DFT results

At the r2SCAN+U level, Ba3MnTi2O8 (#164) shows a formation enthalpy of -3.13 eV per atom.
According to r2SCAN+rVV10, NH4Zn(NH3)PO4 (#14) has a formation enthalpy of -1.19 eV per atom.
According to r2SCAN+rVV10, Tl3AgI5 (#190) has a formation enthalpy of -0.57 eV per atom.
According to DFT (r2SCAN), Na2BeO2 (P21/c) has a formation enthalpy of -2.08 eV per atom.
According to r2SCAN+rVV10, C10H20O6 (#4) has a formation enthalpy of -0.46 eV per atom.
At the DFT (r2SCAN) level, Y2RhB10 (#55) shows a formation enthalpy of -0.59 eV per atom.
According to DFT (r2SCAN), La2MgAg3 (#164) has a formation enthalpy of -0.24 eV per atom.
According to DFT (r2SCAN), CaCuZnAl (R3m) has a formation enthalpy of -0.28 eV per atom.
According to DFT (r2SCAN), LiCa2InO4 (P2/m) has a formation enthalpy of -2.53 eV per atom.
According to DFT (r2SCAN), MgRh2CuB (#123) has a formation enthalpy of -0.37 eV per atom.
At the r2SCAN+rVV10 level, FrKBr2 (#166) shows a formation enthalpy of -1.95 eV per atom.
At the r2SCAN+rVV10 level, BaAl2Se4 (I4/m) shows a formation enthalpy of -1.46 eV per atom.
At the DFT (r2SCAN) level, SrBPO5 (#152) shows a formation enthalpy of -2.91 eV per atom.
According to DFT (r2SCAN), Y2PtAl3 (#166) has a formation enthalpy of -0.86 eV per atom.
According to r2SCAN+U, Cu2MgF6 (#58) has a formation enthalpy of -2.49 eV per atom.
According to r2SCAN+rVV10, Ac6CdSi2S14 (#143) has a formation enthalpy of -2.02 eV per atom.